ordered GaP₀.₅As₀.₅ (No. 8), -0.8% [001] uniaxial strain / PBEsol / hole conductivity effective mass (directional harmonic mean): 0.178 m_0 / E_strain: 0.501 meV/atom / uniaxial stress σ (positive in tension): -0.838 GPa